Computed values

DFT-HSE06 gives orthorhombic YNa5O4 (#18) a calculated least direct gap of 3.93 eV.
r²SCAN+U gives NiF3 (P21/c) a calculated least direct gap of 1.52 eV.